First-principles data

With PBEsol on HSE06 geometries, we obtain for the complex formed by a Mg dopant on a Hf site and a Ti dopant on a Hf site (Mg(Hf)–Ti(Hf)) in o-hafnium dioxide (Pca2₁) (charge -1, spin 1/2, about C1 symmetry, nucleus: Hf with 7 O at 2.02 to 2.25 Å, 2.25 Å from the atom with the most spin) (remark: this charge is never the stable one; the electron may be partly the host's own; the isotropic part lacks core polarization) an isotropic hyperfine coupling constant of ¹⁷⁷Hf of -12.1 MHz and a dipolar ¹⁷⁷Hf hyperfine coupling constant T (A∥ = a_iso + 2T) of 0.01 MHz.